Simulation summary

[r2SCAN+rVV10] pristine iridium (111) substrate, O atom (in C5H7O2; bonded to C, and to Ir of the surface; O-C 1.25 Å, O-surface Ir 2.14 Å) of the adsorbed product of the step Cu(acac)2 → Cu(acac)* + acac*, θ = 0.98 nm⁻² (remark: the product may have lower forms): height above the adsorbate-free surface's top heavy atom = 2.2 Å